amorphous SiO2 with 4.1 OH per nm², trimethylaluminium adsorbed on a full inhibitor layer of (dimethylamino)trimethylsilane (bound by SiMe3(NMe2) + H* → SiC3H9* + C2H7N; 2.8 per nm²), 1.45 nm² cell; transition-state theory on ωB97M-V//r²SCAN+rVV10 (remark: not checked against measurements; one patch of a glass that a learned potential made; the slab has a lower form; with estimated vibrations); Ea(molecular desorption, 250 °C) in the Arrhenius rate law: 0.51 eV; common logarithm of k_des in s⁻¹ for the molecularly adsorbed species leaving intact at 150 °C: 9.8; common logarithm of k_des in s⁻¹ for the molecularly adsorbed species leaving intact at 250 °C: 11.0; common logarithm of k_des in s⁻¹ for the molecularly adsorbed species leaving intact at 350 °C: 11.8
amorphous Al2O3 with 7.2 OH per nm², MoCl5 adsorbed on a full inhibitor layer of pivalic acid (bound by tBuCOOH + OH* → C5H9O2* + H2O; 3.6 per nm²), less one molecule per cell,, 1.11 nm² cell; transition-state theory on optB88-vdW//r²SCAN+rVV10 (remark: not checked against measurements; one patch of a glass that a learned potential made; the slab has a lower form; with estimated vibrations); Ea(molecular desorption, 400 °C) in the Arrhenius rate law: 0.87 eV; common logarithm of k_des in s⁻¹ for the molecularly adsorbed species leaving intact at 250 °C: 8.1; common logarithm of k_des in s⁻¹ for the molecularly adsorbed species leaving intact at 400 °C: 10.0; common logarithm of k_des in s⁻¹ for the molecularly adsorbed species leaving intact at 550 °C: 11.2
bare Ru(0001), bis(acetylacetonato)dicarbonylruthenium adsorbed on a full inhibitor layer of (dimethylamino)trimethylsilane (bound by SiMe3(NMe2) → SiC5H14N* + ½ H2; 1.9 per nm²), less one molecule per cell,, 1.57 nm² cell; transition-state theory on optB88-vdW//r²SCAN+rVV10 (remark: not checked against measurements; with estimated vibrations); Ea(molecular desorption, 250 °C) in the Arrhenius rate law: 2.42 eV; common logarithm of k_des in s⁻¹ for the molecularly adsorbed species leaving intact at 150 °C: -8.4; common logarithm of k_des in s⁻¹ for the molecularly adsorbed species leaving intact at 250 °C: -2.9; common logarithm of k_des in s⁻¹ for the molecularly adsorbed species leaving intact at 350 °C: 0.8
bare (110) face of tungsten, MoCl5 adsorbed on a full inhibitor layer of methanethiol (bound by MeSH → CH3S* + ½ H2; 8.1 per nm²), 1.48 nm² of surface per supercell; transition-state theory on optB88-vdW//r²SCAN+rVV10 (remark: not checked against measurements; each molecule is taken to wait as the bound ion; the adsorbed precursor is ionized, so this holds only at about one per cell; with estimated vibrations); Ea(molecular desorption, 400 °C) in the Arrhenius rate law: 1.95 eV; common logarithm of k_des in s⁻¹ for the molecularly adsorbed species leaving intact at 250 °C: -2.0; common logarithm of k_des in s⁻¹ for the molecularly adsorbed species leaving intact at 400 °C: 2.3; common logarithm of k_des in s⁻¹ for the molecularly adsorbed species leaving intact at 550 °C: 4.9